DFT-LDA gives AlGaAgNaO4 in I-4, #82 (remark: doubtful: it includes the strain energy of another functional's geometry) a ΔE_mix vs. I-4 Ag2GaAlO4 and I-4 Na2GaAlO4 of 1.216 meV per atom.